Calculations on Be2CdZn2S5 (R3m) (at 12 GPa) with r2SCAN meta-GGA yield a relative volume change of -11.46 %. With DFT (PBEsol), we obtain for orthorhombic cesium lead tribromide (-1.6% uniaxial deformation along [010]) (remark: without LO-TO splitting) a maximum zone-center phonon frequency (no LO-TO splitting) of 146 1/cm. Calculations on chalcopyrite-type NaPN$_2$ with DFT (PBEsol) yield a formation enthalpy of -0.75 eV per atom. Calculations on Hf$_2$TaZr$_3$N$_6$ (R32, rhombohedral) with r2SCAN meta-GGA yield a calculated band gap of 0.00 eV.